Simulation summary

* tetragonal Sr2CaAu4Zn3 [P-4m2]: r²SCAN reflectance (450 nm) 65 %, reflectance (550 nm) 66 %, reflectance (633 nm) 67 %, reflectance (650 nm) 67 %
* cubic Sr3Cu4Sn4 [I-43m]: r²SCAN reflectance (450 nm) 50 %, reflectance (550 nm) 55 %, reflectance (633 nm) 57 %, reflectance (650 nm) 56 %
* trigonal SrLa2 [P-3m1]: r²SCAN reflectance (450 nm) 60 %, reflectance (550 nm) 62 %, reflectance (633 nm) 63 %, reflectance (650 nm) 63 %
* tetragonal ZrCuGa5 [P4/mmm]: r²SCAN reflectance (450 nm) 61 %, reflectance (550 nm) 63 %, reflectance (633 nm) 65 %, reflectance (650 nm) 66 %
* tetragonal Ti4AgAu [P4/mmm]: r²SCAN reflectance (450 nm) 59 %, reflectance (550 nm) 60 %, reflectance (633 nm) 59 %, reflectance (650 nm) 59 %
* tetragonal LiFeAs [P4/nmm]: r²SCAN reflectance (450 nm) 40 %, reflectance (550 nm) 46 %, reflectance (633 nm) 45 %, reflectance (650 nm) 46 %
* orthorhombic FeCo7 [Fmmm]: r²SCAN reflectance (450 nm) 53 %, reflectance (550 nm) 64 %, reflectance (633 nm) 65 %, reflectance (650 nm) 65 %
* monoclinic Y3HfZr2N6 [C2/m]: r²SCAN reflectance (450 nm) 6 %, reflectance (550 nm) 61 %, reflectance (633 nm) 82 %, reflectance (650 nm) 84 %
* monoclinic MgNiIn [P2_1/m]: r²SCAN reflectance (450 nm) 48 %, reflectance (550 nm) 46 %, reflectance (633 nm) 51 %, reflectance (650 nm) 52 %
* orthorhombic Hf3IrGa3 [Cmcm]: r²SCAN reflectance (450 nm) 45 %, reflectance (550 nm) 50 %, reflectance (633 nm) 55 %, reflectance (650 nm) 55 %
* Cu [R-3m]: r²SCAN reflectance (450 nm) 62 %, reflectance (550 nm) 68 %, reflectance (633 nm) 70 %, reflectance (650 nm) 69 %
* trigonal YZr3Al8 [P3m1]: r²SCAN reflectance (450 nm) 54 %, reflectance (550 nm) 55 %, reflectance (633 nm) 55 %, reflectance (650 nm) 55 %